Relaxed structures from a DFT study of the gas-phase protolysis Ru(C2H5)Cp(CO)2 + PH3 → Ru(PH2)Cp(CO)2 + C2H6

They can include metastable forms and fragments. Learned potentials proposed many of the starting structures.

A free molecule (7 C, 7 H, 2 O, 1 P and 1 Ru atoms, singlet), relaxed in ωB97X-D3(BJ):
18
pbc="F F F"
Ru -0.299 -0.273 -0.248
C 1.524 0.035 1.017
H 2.508 -0.359 0.768
C 0.523 -0.623 1.815
H 0.61 -1.611 2.265
C -0.594 0.246 1.916
H -1.517 0.04 2.456
C -0.294 1.451 1.188
H -0.938 2.324 1.092
C 1.019 1.317 0.657
H 1.533 2.056 0.043
C -2.089 -0.385 -0.781
O -3.191 -0.434 -1.092
C 0.104 -1.881 -1.106
O 0.377 -2.864 -1.628
P 0.12 0.787 -2.343
H -0.696 0.059 -3.251
H 1.301 0.115 -2.768
